Simulation summary

Compound  Symmetry  Case  Theory  Remark  Most stable charge state at the dislocation core with the Fermi level at mid-gap [e]  Ground-state charge of the defect in bulk material away from the dislocation, EF at the middle of the band gap [e]  ε(+1/0) − E_VBM,bulk at the core [eV]  ε(0/-1) − E_VBM,bulk at the core [eV]  Charge transition level ε(0/-1) in the bulk, relative to the VBM [eV]
SiC  P63mc  In on Si's site at the Si core of the Frank partial of vacancy type, 4H polytype, Burgers vector 1/4[0001], line along ⟨11-20⟩, fault plane (0001), lowest core structure found, one defect per 12.3 Å of line  HSE06 on r2SCAN geometries  not checked against measurements  0.00  -1  1.36  1.86  0.36